Computed values

gas-phase electron-impact dissociative ionization e + WF5(NiPr2) → WF4(NiPr2)⁺ + F + 2e; r²SCAN-D4//ωB97X-D3(BJ) (remark: not checked against measurements); reaction threshold energy from thermochemistry at 0 K: 11.77 eV